DFT results

With r2SCAN, we obtain for lanthanum scandium sulfide (LaScS3) in #62 a Sc–S nearest-neighbor distance of 2.50 Å and a La–S nearest-neighbor distance of 2.98 Å.

Calculations on BaSrAuGeSi2 in #69 with r2SCAN yield an elastic constant C44 of 29.4 GPa, an elastic constant C55 of 54.4 GPa and an elastic constant C66 of 36.7 GPa.

Calculations on calcium rhodium arsenide (CaRhAs2) in #129 with r2SCAN yield a Re(ε) at 633 nm of 0.39 and an imaginary permittivity ε″ at 633 nm of 10.

With r2SCAN, we obtain for the Ca-Sc-Pd compound Ca4ScPd5 in #123 a bandwidth of hyperbolic dispersion of 0.00 eV and a mean interband ε″ (800–2500 nm) of 39.